r2SCAN+rVV10 predicts that one He atom in a-GeSe<sub>2</sub> (at the bottleneck of one simulation cell, centered 2.31 Å from the nearest atom of the unperturbed glass, shortest guest–host contact He···Se 2.67 Å) (remark: a learned potential made the glass) has a length of the hop over the barrier of 4.5 Å, a largest net move of an atom of the glass in the hop over the barrier of 1.9 Å, a barrier of that single hop from its shallower side (at coarser settings) of 0.24 eV and a barrier of that single hop from its deeper side (at coarser settings) of 0.45 eV.